Ni3Ag3Sn2 (space group Pm) / DFT-PBE / formation energy per atom 0.0 eV per atom
ordered In0.25Ga0.75Se (space group P3m1) / revPBE+D3(BJ) / formation energy per atom -0.5 eV per atom
ordered Hf0.5Ti0.5Si (space group P2_1/m) / PET-MAD-S 1.6 (machine-learned potential) / formation energy per atom -0.8 eV per atom
Ti3AlN4 (space group C2/m) / DFT-PBEsol (remark: doubtful: it includes the strain energy of another functional's geometry) / formation energy per atom -1.7 eV per atom
Ge2HfSnO6 (space group P4/m) / DFT-PBEsol / formation energy per atom -1.8 eV per atom
MgIn2GeO6 (space group P4/mmm) / DFT-PBEsol / formation energy per atom -1.4 eV per atom
Nb2MnB2 (space group P4/mbm), spins ferromagnetic / DFT-PBE (remark: doubtful: it includes the strain energy of another functional's geometry) / formation energy per atom -0.6 eV per atom
Ga6NP3Sb2 (space group P3m1) / DFT (r2SCAN) / formation energy per atom -0.2 eV per atom
SrSnNb2O6 (space group P4/mmm) / PW91 (remark: doubtful: it includes the strain energy of another functional's geometry) / formation energy per atom -2.4 eV per atom
TaSi6C5Ge2 (space group R3m) / rev-vdW-DF2 / formation energy per atom 0.1 eV per atom
GeNbCSn (space group P3m1) / LAK (remark: doubtful: it includes the strain energy of another functional's geometry) / formation energy per atom 0.7 eV per atom
ordered Al0.5In0.5GaO3 (space group Cm) / MACE-MPA-0 (machine-learned potential) / formation energy per atom -2.1 eV per atom